Simulation summary

Formula; Symmetry; Case; Method; Remark; Electron affinity χ [eV]; expt.
Pt2S2SeSnTe3; -; free-standing 2D crystal; PBEsol; doubtful; 4.18; -
GeO4Si (010); Cmmm, #65; 9.3 Å film; vdW-DF-cx; -; 5.99; -
cesium hexabromoplatinate(IV); -; slab cut parallel to the (110) plane, about 8 Å thick; r2SCAN+rVV10; -; 4.82; -
α-cristobalite silicon(IV) oxide (001); -; 10.7 Å film; HSEsol; -; 4.04; SiO2 (amorphous): electron affinity = 0.9 eV (298 K)
GaInS2 (100); Pmn21, #31; 7.6 Å film; HSEsol; -; 4.50; -
As2CaGa2 (11-20); R-3m, #166; 4.0 Å film; HSE06; -; 2.72; -
MgSSe4Zn4 (11-20); R3m, #160; 4.0 Å film; PBE; -; 3.45; -
Mg2SSe (11-20); R3m, #160; 8.3 Å film; r²SCAN; -; 3.05; -
LiAlF4; P-43m; (110) surface, 8.8 Å film; PBEsol; -; 3.05; -
vacancy-ordered double perovskite cesium hexachlorostannate(IV); -; (110) slab, 3.7 Å film; vdW-DF-cx; -; 3.77; -
InS2Se2Ta (001); P21/c, #14; 12.7 Å film; PBEsol; -; 5.57; -
wulfenite (lead molybdenum oxide); I41/a, #88; (001) slab, 6.0 Å film; PBE; -; 4.11; -